DFT results

* TiTaCo2Al4 (space group Pmm2, no. 25), Mo incorporated on the Ta sublattice (MoTa), site fraction 1/4: BEEF-vdW density of states within about 0.4 eV of the Fermi level 0.561 states/eV per atom
* CoB (space group Cmcm): DFT (r2SCAN) lattice constant a 2.841 Å, lattice constant b 7.134 Å, lattice constant c 3.014 Å, density 7.585 g/cm³, mean distance to the nearest neighbour 1.944 Å, mean distance from Co to its 7 nearest neighbours 2.099 Å [measured: CoB (Pnma): density 7.32 g/cm³ (theoretical density)]